Formula & System & Functional & Remark & Result \\
\hline
amorphous mixed oxide of indium, gallium and zinc in the atomic proportions 1:1:4 & Zn atom (bonded to 4 O and 1 H; to 4 O without the defect; 2.23 Å from the defect) at an O vacancy holding one H (charge -1; as H on metal; the missing O was bonded to 1 In and 3 Zn; nearest metals Zn at 1.6 Å, Zn at 1.8 Å, In at 2.0 Å, Zn at 2.1 Å and Zn at 3.5 Å) & DFT-r2SCAN & not checked against measurements; a learned potential made the glass; it may ionize in a larger cell; metals trap two of the electrons, and in HSE06 such forms are almost never as stable as charge +1; without the cell's charged background, about 0.2 eV higher per unit of positive charge; with the core hole its sign may differ & Zn 1s binding energy shift in the initial-state approximation, relative to the Zn mean in the pristine film 0.41 eV; initial-state chemical shift of the Zn 1s XPS binding energy from the same atom's defect-free value -0.03 eV \\
amorphous In-Ga-Zn oxide (In:Ga:Zn = 2:3:1) & Zn atom (bonded to 5 O; to 4 O without the defect; 2.44 Å from the defect) at interstitial H (charge -1; as a hydroxyl; nearest metals Zn at 2.4 Å, In at 2.5 Å, In at 2.5 Å, In at 2.6 Å and In at 2.9 Å) & DFT-r2SCAN & not checked against measurements; a learned potential made the glass; metals trap two of the electrons, and in HSE06 such forms are almost never as stable as charge +1; includes a lasting rearrangement of the glass; without the cell's charged background, about 0.2 eV higher per unit of positive charge; with the core hole its sign may differ & Zn 1s binding energy shift in the initial-state approximation, relative to the Zn mean in the pristine film -0.05 eV; initial-state chemical shift of the Zn 1s XPS binding energy from the same atom's defect-free value -0.33 eV \\
amorphous mixed oxide of indium, gallium and zinc in the atomic proportions 1:1:2 & Zn atom (bonded to 3 O; to 4 O without the defect; 1.61 Å from the defect) at an O vacancy (charge 0; the missing O was bonded to 1 Ga and 2 Zn; nearest metals Ga at 1.5 Å, Zn at 1.6 Å, Zn at 2.0 Å, Zn at 3.5 Å and Zn at 3.6 Å) & DFT-r2SCAN & not checked against measurements; a learned potential made the glass; with the core hole its sign may differ & Zn 1s binding energy shift in the initial-state approximation, relative to the Zn mean in the pristine film 0.58 eV; initial-state chemical shift of the Zn 1s XPS binding energy from the same atom's defect-free value 0.99 eV \\
amorphous In-Ga-Zn oxide (In:Ga:Zn = 2:1:3) & Zn atom (bonded to 4 O; 3.82 Å from the defect) at an O vacancy holding one H (charge +1; as H on metal; the missing O was bonded to 1 In, 2 Ga and 1 Zn; nearest metals Ga at 1.8 Å, Zn at 2.0 Å, Ga at 2.3 Å, In at 2.6 Å and In at 3.3 Å) & DFT-r2SCAN & not checked against measurements; a learned potential made the glass; without the cell's charged background, about 0.2 eV higher per unit of positive charge; with the core hole its sign may differ & Zn 1s binding energy shift in the initial-state approximation, relative to the Zn mean in the pristine film 0.17 eV; initial-state chemical shift of the Zn 1s XPS binding energy from the same atom's defect-free value -0.14 eV \\
gallium zinc oxide (amorphous, 1 Ga per 2 Zn) & Zn atom (bonded to 5 O; 3.81 Å from the defect) at interstitial H (charge -1; as a hydroxyl; nearest metals Zn at 2.4 Å, Ga at 2.5 Å, Zn at 2.5 Å, Zn at 2.5 Å and Ga at 3.0 Å) & DFT-r2SCAN & not checked against measurements; a learned potential made the glass; metals trap two of the electrons, and in HSE06 such forms are almost never as stable as charge +1; without the cell's charged background, about 0.2 eV higher per unit of positive charge; with the core hole its sign may differ & Zn 1s binding energy shift in the initial-state approximation, relative to the Zn mean in the pristine film -0.17 eV; initial-state chemical shift of the Zn 1s XPS binding energy from the same atom's defect-free value 0.12 eV \\
amorphous InGaZnO4 (cooled at 270 K/ps) & Zn atom (bonded to 5 O; 2.17 Å from the defect) at an O vacancy (charge +2; the missing O was bonded to 3 In and 1 Zn; nearest metals In at 1.8 Å, Zn at 2.2 Å, In at 2.4 Å, In at 2.6 Å and Zn at 3.3 Å) & DFT-r2SCAN & not checked against measurements; a learned potential made the glass; includes a lasting rearrangement of the glass; without the cell's charged background, about 0.2 eV higher per unit of positive charge; with the core hole its sign may differ & Zn 1s binding energy shift in the initial-state approximation, relative to the Zn mean in the pristine film 0.21 eV; initial-state chemical shift of the Zn 1s XPS binding energy from the same atom's defect-free value 0.28 eV \\
indium zinc oxide (amorphous, 1 In per 3 Zn) & Zn atom (bonded to 3 O; to 4 O without the defect; 1.72 Å from the defect) at an O vacancy (charge 0; the missing O was bonded to 1 In and 3 Zn; nearest metals Zn at 1.7 Å, In at 1.9 Å, Zn at 2.1 Å, Zn at 2.4 Å and Zn at 3.2 Å) & DFT-r2SCAN & not checked against measurements; a learned potential made the glass; it may ionize in a larger cell; with the core hole its sign may differ & Zn 1s binding energy shift in the initial-state approximation, relative to the Zn mean in the pristine film 0.69 eV; initial-state chemical shift of the Zn 1s XPS binding energy from the same atom's defect-free value 0.81 eV \\
amorphous mixed oxide of indium, gallium and zinc in the atomic proportions 1:3:6 & Zn atom (bonded to 5 O; 3.78 Å from the defect) at an O vacancy (charge 0; the missing O was bonded to 1 In, 1 Ga and 2 Zn; nearest metals Ga at 1.7 Å, Zn at 1.7 Å, Zn at 1.9 Å, In at 2.8 Å and Ga at 3.5 Å) & DFT-r2SCAN & not checked against measurements; a learned potential made the glass; with the core hole its sign may differ & Zn 1s binding energy shift in the initial-state approximation, relative to the Zn mean in the pristine film -0.16 eV; initial-state chemical shift of the Zn 1s XPS binding energy from the same atom's defect-free value -0.08 eV \\
amorphous Ga-Zn oxide (Ga:Zn = 1:5) & Zn atom (bonded to 4 O; to 3 O without the defect; 3.24 Å from the defect) at an O vacancy holding one H (charge +1; as H on metal; the missing O was bonded to 4 Zn; nearest metals Zn at 1.7 Å, Zn at 2.1 Å, Zn at 2.8 Å, Zn at 3.2 Å and Zn at 3.6 Å) & DFT-r2SCAN & not checked against measurements; a learned potential made the glass; includes a lasting rearrangement of the glass; without the cell's charged background, about 0.2 eV higher per unit of positive charge; with the core hole its sign may differ & Zn 1s binding energy shift in the initial-state approximation, relative to the Zn mean in the pristine film 0.62 eV; initial-state chemical shift of the Zn 1s XPS binding energy from the same atom's defect-free value 0.12 eV \\
indium zinc oxide (amorphous, 2 In per 1 Zn) & Zn atom (neighbours O at 1.93, 1.95, 1.97 and 1.98 Å; nearest metal In at 3.13 Å), no defects, quench #2 & DFT-r2SCAN & not checked against measurements; a learned potential made the glass & Zn 1s binding energy shift in the initial-state approximation, relative to the Zn mean in the pristine film -0.50 eV \\
amorphous In-Ga-Zn oxide (In:Ga:Zn = 5:1:3) & Zn atom (bonded to 4 O; to 5 O without the defect; 3.17 Å from the defect) at an O vacancy holding two H (charge 0; as two H on metals; the missing O was bonded to 3 In and 1 Zn; nearest metals In at 2.0 Å, In at 2.5 Å, Zn at 2.5 Å, In at 2.7 Å and In at 2.8 Å) & DFT-r2SCAN & not checked against measurements; a learned potential made the glass; includes a lasting rearrangement of the glass; with the core hole its sign may differ & Zn 1s binding energy shift in the initial-state approximation, relative to the Zn mean in the pristine film -0.12 eV; initial-state chemical shift of the Zn 1s XPS binding energy from the same atom's defect-free value 0.44 eV \\
amorphous In-Ga-Zn oxide (In:Ga:Zn = 5:1:6) & Zn atom (bonded to 4 O; 3.26 Å from the defect) at interstitial H (charge -1; as a hydroxyl; nearest metals Zn at 2.4 Å, Zn at 2.5 Å, In at 2.7 Å, Zn at 2.9 Å and Zn at 3.3 Å) & DFT-r2SCAN & not checked against measurements; a learned potential made the glass; it may ionize in a larger cell; metals trap two of the electrons, and in HSE06 such forms are almost never as stable as charge +1; without the cell's charged background, about 0.2 eV higher per unit of positive charge; with the core hole its sign may differ & Zn 1s binding energy shift in the initial-state approximation, relative to the Zn mean in the pristine film 0.26 eV; initial-state chemical shift of the Zn 1s XPS binding energy from the same atom's defect-free value -0.04 eV \\
gallium zinc oxide (amorphous, 2 Ga per 1 Zn) & Zn atom (bonded to 4 O; 2.09 Å from the defect) at an O vacancy holding one H (charge +1; as H on metal; the missing O was bonded to 2 Ga and 2 Zn; nearest metals Ga at 1.8 Å, Zn at 2.1 Å, Ga at 2.4 Å, Zn at 2.6 Å and Ga at 3.4 Å) & DFT-r2SCAN & not checked against measurements; a learned potential made the glass; without the cell's charged background, about 0.2 eV higher per unit of positive charge; with the core hole its sign may differ & Zn 1s binding energy shift in the initial-state approximation, relative to the Zn mean in the pristine film 0.53 eV; initial-state chemical shift of the Zn 1s XPS binding energy from the same atom's defect-free value 0.16 eV \\
amorphous mixed oxide of indium, gallium and zinc in the atomic proportions 1:2:1 & Zn atom (bonded to 5 O; 2.50 Å from the defect) at interstitial H (charge +1; as a hydroxyl; nearest metals Zn at 2.4 Å, Zn at 2.5 Å, Zn at 2.7 Å, Ga at 3.1 Å and Ga at 3.1 Å) & DFT-r2SCAN & not checked against measurements; a learned potential made the glass; without the cell's charged background, about 0.2 eV higher per unit of positive charge; with the core hole its sign may differ & Zn 1s binding energy shift in the initial-state approximation, relative to the Zn mean in the pristine film -0.11 eV; initial-state chemical shift of the Zn 1s XPS binding energy from the same atom's defect-free value 0.01 eV \\
indium zinc oxide (amorphous, 1 In per 5 Zn) & Zn atom (bonded to 4 O; 2.58 Å from the defect) at interstitial H (charge -1; as a hydroxyl; nearest metals Zn at 2.4 Å, Zn at 2.4 Å, Zn at 2.6 Å, Zn at 2.8 Å and Zn at 2.9 Å) & DFT-r2SCAN & not checked against measurements; a learned potential made the glass; it may ionize in a larger cell; metals trap two of the electrons, and in HSE06 such forms are almost never as stable as charge +1; includes a lasting rearrangement of the glass; without the cell's charged background, about 0.2 eV higher per unit of positive charge; with the core hole its sign may differ & Zn 1s binding energy shift in the initial-state approximation, relative to the Zn mean in the pristine film 0.20 eV; initial-state chemical shift of the Zn 1s XPS binding energy from the same atom's defect-free value 0.09 eV \\
amorphous In-Ga-Zn oxide (In:Ga:Zn = 1:3:2) & Zn atom (bonded to 4 O; 2.85 Å from the defect) at interstitial H (charge -1; as H on metal; nearest metals Zn at 1.6 Å, Ga at 1.8 Å, Zn at 2.8 Å, Zn at 2.9 Å and Ga at 2.9 Å) & DFT-r2SCAN & not checked against measurements; a learned potential made the glass; usually not the lowest form at this charge; without the cell's charged background, about 0.2 eV higher per unit of positive charge; with the core hole its sign may differ & Zn 1s binding energy shift in the initial-state approximation, relative to the Zn mean in the pristine film -0.07 eV; initial-state chemical shift of the Zn 1s XPS binding energy from the same atom's defect-free value 0.18 eV \\